Mn$_{6}$CoOs (#65) by r2SCAN => bulk modulus K 123 GPa
Ca2GeO4 (P21/c) by r2SCAN => bulk modulus K 101 GPa
LaCuSi (P63/mmc) by r2SCAN+rVV10 => bulk modulus K 89 GPa
Pt$_{8}$In$_{2}$As (#123) by r2SCAN => bulk modulus K 213 GPa
M-terbium orthotantalate by r2SCAN => bulk modulus K 166 GPa
YGaN$_{2}$ (#33) by r2SCAN => bulk modulus K 145 GPa
BaSr$_{5}$O$_{6}$ (#12) by r2SCAN => bulk modulus K 89 GPa
LaPd$_{3}$Se$_{4}$ (#223) by r2SCAN+rVV10 => bulk modulus K 96 GPa